According to B3LYP-D4/C-PCM, the aqueous cleavage of the Si-O bond of Si(OH)F2-OSiH3 (a cluster model of SiO2) by HF with H3PO4 (3 further explicit waters, etchant at 1 mol/L, its parts already together, associative path) (remark: this method missed its lab check) has a Gibbs free energy increase at 25 °C between the two points that define the ωB97M-V barrier of 41.7 kJ/mol.

According to B3LYP-D4/C-PCM, the aqueous Si(GeH$_3$)(OH)$_2$-GeH$_3$ + HF reaction (Si–Ge cleavage, SiGe cluster model) (4 additional explicit H₂O, etchant at 1 mol L⁻¹, associative reaction path) (remark: this method missed its lab check; ωB97M-V's barriers for Ge and SiGe are far above those from measured etch rates) has a Gibbs free energy increase at 25 °C between the two points that define the ωB97M-V barrier of 62.5 kJ/mol.

According to B3LYP-D4/C-PCM, hydrated HF$_2$⁻ cleaving the Si-Si bond of SiF$_3$-SiH$_2$CH$_3$, a cluster model of C-doped Si (3 additional explicit H₂O, etchant at 1 mol L⁻¹, associative reaction path) (remark: this method missed its lab check) has a Gibbs free energy increase at 25 °C between the two points that define the ωB97M-V barrier of 101.5 kJ/mol.

According to B3LYP-D4/C-PCM, the aqueous cleavage of the Si-H bond of SiH(NH2)2-H (a cluster model of hydrogen-rich nitride or polysilazane) by HF (3 additional explicit H₂O, etchant at 1 mol L⁻¹, associative reaction path) (remark: this method missed its lab check; probably overstates the barrier, as another protonated group would leave first) has a Gibbs free energy increase at 25 °C between the two points that define the ωB97M-V barrier of 93.0 kJ/mol.

At the B3LYP-D4/C-PCM level, the aqueous cleavage of the Si-N bond of Si(NH2)2F-N(SiH3)2 (a cluster model of silicon nitride) by H3PO4 with H3O⁺ (3 further explicit waters, etchant at 1 mol/L, its parts already together, associative path) (remark: this method missed its lab check; probably overstates the barrier, as another protonated group would leave first; ωB97M-V's Si-N barriers are far below those from measured etch rates) shows a Gibbs free energy increase at 25 °C between the two points that define the ωB97M-V barrier of 28.7 kJ/mol.

At the B3LYP-D4/C-PCM level, the aqueous cleavage of the Si-N bond of Si(NH2)2(OH)-NHSiH3 (a cluster model of silicon nitride) by water (1 further explicit water, in pure water, associative path) (remark: this method missed its lab check; ωB97M-V's Si-N barriers are far below those from measured etch rates) shows a Gibbs free energy increase at 25 °C between the two points that define the ωB97M-V barrier of 79.1 kJ/mol.

According to B3LYP-D4/C-PCM, Si–N bond cleavage in water of the SiRN model cluster Si(SiH$_3$)$_3$–NHSiH$_3$ by HF (3 additional explicit H₂O, etchant at 1 mol L⁻¹, associative reaction path) (remark: this method missed its lab check; ωB97M-V's Si-N barriers are far below those from measured etch rates) has a Gibbs free energy increase at 25 °C between the two points that define the ωB97M-V barrier of 65.1 kJ/mol.

According to B3LYP-D4/C-PCM, hydrolysis of the Si–N bond in the SiBN cluster model SiF$_3$-NHBH$_2$ by H2O in aqueous solution (associative reaction in pure water with 3 more waters included explicitly) (remark: this method missed its lab check; ωB97M-V's Si-N barriers are far below those from measured etch rates) has a Gibbs free energy increase at 25 °C between the two points that define the ωB97M-V barrier of 45.3 kJ/mol.

According to B3LYP-D4/C-PCM, the aqueous cleavage of the Si-Si bond of SiH(OSiH3)2-SiH3 (a cluster model of silicon's native oxide) by water (helped by NH3) (3 additional explicit H₂O, etchant at 1 mol L⁻¹, associative reaction path) (remark: this method missed its lab check) has a Gibbs free energy increase at 25 °C between the two points that define the ωB97M-V barrier of 58.1 kJ/mol.

According to B3LYP-D4/C-PCM, the aqueous cleavage of the Si-N bond of Si(NH2)3-NH2 (a cluster model of silicon nitride) by HF (1 further explicit water, etchant at 1 mol/L, associative path) (remark: this method missed its lab check; ωB97M-V's Si-N barriers are far below those from measured etch rates) has a Gibbs free energy increase at 25 °C between the two points that define the ωB97M-V barrier of 10.7 kJ/mol.

According to B3LYP-D4/C-PCM, the aqueous cleavage of the Si-H bond of Si(SiH3)F2-H (a cluster model of silicon) by water (helped by NH3) (3 further explicit waters, etchant at 1 mol/L, associative path) (remark: this method missed its lab check) has a Gibbs free energy increase at 25 °C between the two points that define the ωB97M-V barrier of 60.0 kJ/mol.

At the B3LYP-D4/C-PCM level, F⁻ attack, with NH$_4$⁺, on the Si-Si bond of SiH(OH)-Si in water, at an edge site of a ten-atom Si cluster capped with H that models a Si(100) surface (associative route in 1 M pre-associated etchant with 3 extra explicit solvent waters) (remark: this method missed its lab check; B3LYP-D4 and ωB97M-V disagree, so the saddle may be misplaced) shows a Gibbs free energy increase at 25 °C between the two points that define the ωB97M-V barrier of 73.0 kJ/mol.

At the B3LYP-D4/C-PCM level, the Si-H bond cleavage of cluster Si(GeH$_3$)$_3$-H (SiGe model) by OH⁻(aq) with N(CH$_3$)$_4$⁺(aq) (associative route in 1 M pre-associated etchant with 3 extra explicit solvent waters) (remark: this method missed its lab check) shows a Gibbs free energy increase at 25 °C between the two points that define the ωB97M-V barrier of 91.4 kJ/mol.

According to B3LYP-D4/C-PCM, the aqueous oxidation of the Si-H bond of Si(GeH$_3$)$_3$-H (a SiGe cluster model) by H$_2$O$_2$ with HF (microsolvated by 3 additional waters, 1 M etchant with its components preassociated, oxidation in a single step) (remark: this method missed its lab check) has a Gibbs free energy increase at 25 °C between the two points that define the ωB97M-V barrier of 133.2 kJ/mol.

At the B3LYP-D4/C-PCM level, the aqueous oxidation of the Si-H bond of SiH$_2$(NH$_2$)-H (a cluster model of hydrogen-rich nitride or polysilazane) by HO$_2$⁻ (multistep oxidation in 1 M etchant with 3 extra explicit solvent waters) (remark: this method missed its lab check; probably overstates the barrier, as another protonated group would leave first) shows a Gibbs free energy increase at 25 °C between the two points that define the ωB97M-V barrier of 73.3 kJ/mol.

At the B3LYP-D4/C-PCM level, the aqueous cleavage of the In-O bond of InCl2(H2O)-OIn(OH)2(H2O) (a cluster model of In2O3) by F⁻ (3 further explicit waters, etchant at 1 mol/L, a path on which the metal first binds the new group) (remark: this method missed its lab check; the metal has fewer neighbors than in many solids, so may react far more easily than its film; the metal may hold too few waters; ωB97M-V's barriers on metals are below measured ones; forms with a further bridge, which can be much lower, were left out) shows a Gibbs free energy increase at 25 °C between the two points that define the ωB97M-V barrier of 39.4 kJ/mol.

According to B3LYP-D4/C-PCM, the aqueous oxidation of the Si-Si bond of SiH2(OH)-SiH3 (a cluster model of silicon) by H2O2 with HF (3 further explicit waters, etchant at 1 mol/L, its parts already together, multistep oxidation) (remark: this method missed its lab check) has a Gibbs free energy increase at 25 °C between the two points that define the ωB97M-V barrier of 89.9 kJ/mol.

According to B3LYP-D4/C-PCM, the aqueous cleavage of the Si-N bond of Si(NH$_2$)$_2$(OH)-NH$_2$ (a cluster model of silicon nitride) by the HO$_2$⁻ anion with its O-O bond intact (3 additional explicit H₂O, etchant at 1 mol L⁻¹, associative reaction path) (remark: this method missed its lab check; ωB97M-V's Si-N barriers are far below those from measured etch rates) has a Gibbs free energy increase at 25 °C between the two points that define the ωB97M-V barrier of 41.8 kJ/mol.

According to B3LYP-D4/C-PCM, the aqueous Ti(OH)$_3$-OTi(OH)$_3$ + HF reaction (Ti–O cleavage, TiO$_2$ cluster model) (2 extra explicit H2O, [etchant] = 1 M, incoming ligand coordinates to the metal first) (remark: this method missed its lab check; the metal has fewer neighbors than in many solids, so may react far more easily than its film; the metal may hold too few waters; ωB97M-V's barriers on metals are below measured ones; forms with a further bridge, which can be much lower, were left out) has a Gibbs free energy increase at 25 °C between the two points that define the ωB97M-V barrier of 50.4 kJ/mol.

At the B3LYP-D4/C-PCM level, hydrolysis of the Sn–O bond in the SnO$_2$ cluster model Sn(OH)F$_2$-OSn(OH)$_3$ by H2O in aqueous solution (neat H₂O, hydrolytic route, 3 added explicit H₂O) (remark: this method missed its lab check; the metal has fewer neighbors than in many solids, so may react far more easily than its film; the metal may hold too few waters; ωB97M-V's barriers on metals are below measured ones; forms with a further bridge, which can be much lower, were left out) shows a Gibbs free energy increase at 25 °C between the two points that define the ωB97M-V barrier of 53.2 kJ/mol.

According to B3LYP-D4/C-PCM, acidic Si–O hydrolysis by H$_3$O⁺(aq) in borosilicate glass modeled as the SiF$_3$–OB(OH)$_2$ cluster (3 additional explicit H₂O, etchant at 1 mol L⁻¹, associative reaction path) (remark: this method missed its lab check; probably too high, as the hydronium must stay beside the bond) has a Gibbs free energy increase at 25 °C between the two points that define the ωB97M-V barrier of 52.2 kJ/mol.

According to B3LYP-D4/C-PCM, the reaction of H$_3$O⁺(aq) with the SiGe model cluster Si(GeH$_3$)$_2$(OH)-GeH$_3$ that hydrolyzes the Si–Ge bond (3 additional explicit water molecules, 1 M etchant, direct pathway without adduct formation) (remark: this method missed its lab check; probably too high, as the hydronium must stay beside the bond; ωB97M-V's barriers for Ge and SiGe are far above those from measured etch rates) has a Gibbs free energy increase at 25 °C between the two points that define the ωB97M-V barrier of 147.6 kJ/mol.

At the B3LYP-D4/C-PCM level, the rupture of the Si–N linkage upon OH⁻ attack on SiF$_3$–N(SiH$_3$)$_2$ (a molecular model of silicon nitride) in aqueous media (1 additional explicit water molecule(s), etchant 1 mol/L, associative pathway) (remark: this method missed its lab check; with so few waters the barrier may be far off; ωB97M-V's Si-N barriers are far below those from measured etch rates) shows a Gibbs free energy increase at 25 °C between the two points that define the ωB97M-V barrier of 90.4 kJ/mol.

According to B3LYP-D4/C-PCM, the oxidation of the Si-H linkage of cluster SiH(NH$_2$)$_2$-H (H-rich nitride/polysilazane model) by H$_2$O$_2$ in H2O (multistep oxidation in 1 M etchant with 3 extra explicit solvent waters) (remark: this method missed its lab check) has a Gibbs free energy increase at 25 °C between the two points that define the ωB97M-V barrier of 57.3 kJ/mol.

At the B3LYP-D4/C-PCM level, the Ti–O cleavage reaction TiF$_3$–OSi(OH)$_3$ + HF + H$_3$O⁺ in water (titanium silicate cluster model) (route starting with metal binding of the new group, in 1 M pre-associated etchant with 3 extra explicit solvent waters) (remark: this method missed its lab check; the metal has fewer neighbors than in many solids, so may react far more easily than its film; the metal may hold too few waters; ωB97M-V's barriers on metals are below measured ones; forms with a further bridge, which can be much lower, were left out) shows a Gibbs free energy increase at 25 °C between the two points that define the ωB97M-V barrier of 26.7 kJ/mol.

At the B3LYP-D4/C-PCM level, the oxidation of GeH$_2$F–SiH$_3$ (SiGe model cluster) at the Ge–Si bond by CH3COOOH(aq) (multistep oxidation in 1 M etchant with 3 extra explicit solvent waters) (remark: this method missed its lab check; ωB97M-V's barriers for Ge and SiGe are far above those from measured etch rates) shows a Gibbs free energy increase at 25 °C between the two points that define the ωB97M-V barrier of 77.5 kJ/mol.

At the B3LYP-D4/C-PCM level, the aqueous GaCl$_2$(H$_2$O)-NH$_2$ + HCl reaction (Ga–N cleavage, GaN cluster model) (route starting with metal binding of the new group, in 1 M pre-associated etchant with 3 extra explicit solvent waters) (remark: this method missed its lab check; the metal has fewer neighbors than in many solids, so may react far more easily than its film; the metal may hold too few waters; ωB97M-V's barriers on metals are below measured ones) shows a Gibbs free energy increase at 25 °C between the two points that define the ωB97M-V barrier of 49.1 kJ/mol.

At the B3LYP-D4/C-PCM level, the acetic acid-aided breaking of the Si-N bond in Si(OH)$_3$-N(SiH$_3$)$_2$, a cluster representing silicon nitride, by water in aqueous solution (3 additional explicit H₂O, etchant at 1 mol L⁻¹, associative reaction path) (remark: this method missed its lab check; ωB97M-V's Si-N barriers are far below those from measured etch rates) shows a Gibbs free energy increase at 25 °C between the two points that define the ωB97M-V barrier of 75.8 kJ/mol.

At the B3LYP-D4/C-PCM level, Si-N scission by HF with H$_3$PO$_4$ (aqueous, SiCN modeled as the cluster Si(CH$_3$)(OH)$_2$-NHSiH$_3$) (associative route in 1 M pre-associated etchant with 3 extra explicit solvent waters) (remark: this method missed its lab check; ωB97M-V's Si-N barriers are far below those from measured etch rates) shows a Gibbs free energy increase at 25 °C between the two points that define the ωB97M-V barrier of 31.1 kJ/mol.

At the B3LYP-D4/C-PCM level, Si–O bond cleavage by H2O in the titanium silicate cluster SiF$_3$-OTi(OH)$_3$ in aqueous solution (associative reaction in pure water with 3 more waters included explicitly) (remark: this method missed its lab check; the vibrations don't confirm a saddle; the metal has fewer neighbors than in many solids, so may react far more easily than its film; the metal may hold too few waters; forms with a further bridge, which can be much lower, were left out) shows a Gibbs free energy increase at 25 °C between the two points that define the ωB97M-V barrier of 46.7 kJ/mol.

According to B3LYP-D4/C-PCM, F⁻ attack, with NH$_4$⁺, on the Si-Si bond of SiH$_2$-Si in water, at an edge site of a ten-atom Si cluster capped with H that models a Si(100) surface (associative route in 1 M pre-associated etchant with 3 extra explicit solvent waters) (remark: this method missed its lab check) has a Gibbs free energy increase at 25 °C between the two points that define the ωB97M-V barrier of 123.3 kJ/mol.

According to B3LYP-D4/C-PCM, the aqueous oxidation of the Ge-H bond of GeH(SiH$_3$)$_2$-H (a SiGe cluster model) by H$_2$O$_2$ with NH$_3$ (microsolvated by 3 additional waters, 1 M etchant with its components preassociated, oxidation in a single step) (remark: this method missed its lab check; B3LYP-D4 and ωB97M-V disagree, so the saddle may be misplaced; ωB97M-V's barriers for Ge and SiGe are far above those from measured etch rates) has a Gibbs free energy increase at 25 °C between the two points that define the ωB97M-V barrier of 120.8 kJ/mol.